With ωB97M-V//ωB97X-D3(BJ), we obtain for gaseous BCl(OMe) (name: chloro(methoxo)boron) (remark: not checked against measurements) a vertical ionization energy of 8.21 eV, an adiabatic ionization energy of 6.44 eV, a vertical electron affinity of 0.47 eV, an adiabatic electron affinity of 1.01 eV and an anion vertical detachment energy of 1.67 eV.
Calculations on the etch step (*Si)2(*SiCl)Si• + ClF3(g) → (*Si)2(*SiCl)SiF + ClF2(g) (the dangling bond taking F from ClF3) on Si(100)(2×1) with two Cl atoms per dimer (one on each Si) (1.18 nm² cell) with rev-vdW-DF2//r2SCAN+rVV10 (remark: r2SCAN+rVV10 missed its lab check on barriers; a structure isn't fully relaxed; no saddle was found; other bonds change too; semilocal DFT tends to lower or remove radicals' barriers) yield an overall barrier (largest rise from any state to a later one, desorption included) of 2.15 eV.
Calculations on the gas-phase reaction GeCl4 + HF → GeFCl3 + HCl with r2SCAN-D4//PBE0-D3(BJ) yield a reaction enthalpy at 298 K of 0.9 kJ/mol.
Calculations on the gas-phase reaction Cu(dmamp)2 → Cu(dmamp) + dmamp (dmamp: 1-dimethylamino-2-methyl-2-propoxo) with a collision-limit estimate on PBE0-D3(BJ) (remark: not checked against measurements) yield a log10 of an upper bound on the high-pressure rate constant in s⁻¹ (200 °C) of -16.8, a log10 of an upper bound on the high-pressure rate constant in s⁻¹ (300 °C) of -10.0 and a log10 of an upper bound on the high-pressure rate constant in s⁻¹ (400 °C) of -5.3.